First-principles data

We ran HSE06 on AcRhO3 (Pnma) and found that its calculated band gap is 1.92 eV.
We ran r2SCAN+rVV10 on Ba3Mg4Ir4 (I4/mmm) and found that its density is 8.29 g/cm³, its cohesive energy is 4.27 eV/atom and its states at Fermi level is 0.30 per eV per atom.
When Ba2IrO6 (Fm-3m) is calculated with r2SCAN, the volume is 15.2 Å³ per atom.
When V3AsN (Cmcm) is calculated with r2SCAN, the density is 6.62 g/cm³, the energy above competing phases is 61 meV/atom, the cohesive energy is 5.19 eV/atom and the states at Fermi level is 0.60 per eV per atom.